Computed values

We ran PBE on In3GaAl2As2Sb4 (space group Cm) and found that its ΔE_mix vs. Cm Ga2AlAsSb2 and Cm In2AlAsSb2 is 0.175 meV atom⁻¹.
We ran revPBE on InGa3Al2As2Sb4 (space group Cm) (remark: doubtful: it includes the strain energy of another functional's geometry) and found that its ΔE_mix vs. Cm Ga2AlAsSb2 and Cm In2AlAsSb2 is 0.518 meV atom⁻¹.